a near-interface Ga dangling bond (three N neighbours) with an extra F, SiO₂ on GaN(11̄00) (0.7 Å from interface 2 on the GaN side) was studied in HISS (remark: one site in one model; shallow levels aren't counted; a lower structure may be missing), where its q (E_VBM ≤ EF ≤ E_CBM, GaN) equals 0.00 e. Al₂O₃/GaN(0001) with O_N near the interface (4.1 Å deep in GaN, interface 1, Ga-face (0001) GaN/Al₂O₃) was studied in HISS (remark: one site in one model; shallow levels aren't counted), where its q (E_VBM ≤ EF ≤ E_CBM, GaN) equals 1 e.